amorphous Ta₂O₅ sandwiched between TiN(001) electrodes, Ta atom (bonded to 6 O at 1.81 to 2.24 Å; 3.1 Å into the amorphous Ta2O5 from the electrode's outer plane) in a stack by LAK ΔSCF on r²SCAN geometries (remark: atoms' shifts narrowly missed their lab check; one small model of the interface; a final state screened by an electron from the metal, up to 1 eV under the poorly screened one; the oxide's binding energies are probably too high) → E_B^F(Ta 4f, solid) − E_B^V(Ta 4f, TaF₅ gas) -9.88 eV